Task: estimate the PET-OMat-S+D3(BJ) (machine-learned potential) result for monoclinic Cd$_2$Sn$_2$BiAs$_3$ (C2, No. 5) (remark: without LO-TO splitting).
Answer: highest phonon wavenumber at q = 0 (without LO–TO splitting) 213 cm^-1

Task: estimate the WC result for monoclinic Cu$_2$CdSnTe$_3$S (Cm, No. 8) (remark: doubtful: it includes the strain energy of another functional's geometry).
Answer: mixing enthalpy with respect to I$\bar{4}$2m Cu$_2$CdSnTe$_4$ and I$\bar{4}$2m Cu$_2$CdSnS$_4$ 16.85 meV atom⁻¹